Simulation summary

With r²SCAN+rVV10, we obtain for a Ti atom (bonded to 4 N, and to Cu of the surface) of intact adsorbed Ti(NMe2)4 on bare Cu(111) (coverage 0.67 per nm²) a shortest bond length Ti-N of 1.91 Å, a longest bond length Ti-N of 2.02 Å, a bond length Ti-Cu (to the surface) of 3.09 Å and a height above the adsorbate-free surface's top heavy atom of 2.9 Å. With LAK on r²SCAN geometries, we obtain for an In atom (bonded to 5 O; to 4 O without the defect; 3.46 Å from the defect) at interstitial H (charge +1; as a hydroxyl; nearest metals Zn at 2.3 Å, Zn at 2.4 Å, Zn at 2.5 Å, In at 2.6 Å and Zn at 2.7 Å) in amorphous In-Zn mixed oxide with a molar In-to-Zn ratio of 1:2 (remark: such values missed their lab check, which had only other elements; a learned potential made the glass; includes a lasting rearrangement of the glass) a quadrupole coupling C_Q of ¹¹⁵In of -298 MHz. Calculations on Al-site Si in theta-Al2O3 (C2/m) (charge state +1, Cs symmetry) with PBEsol at r²SCAN's lattice yield a mean distance from Si to 4 O neighbours (for the defect's Si) of 1.655 Å. With PBEsol, we obtain for substitutional Y on the Hf site in an a-HfO2/a-SiO2 stack between TiN(001) electrodes with an excess of 1.7 O per nm² (z = 2.6 Å from the electrode's outer plane, interface 1 (with amorphous HfO2), 1 N + 6 O coordination, 8.6×10¹³ cm⁻²) (remark: one site in one model) a number of Bader electrons that the electrode gains from the defect of -0.46 and a Bader charge of the Y atom of 2.10 e.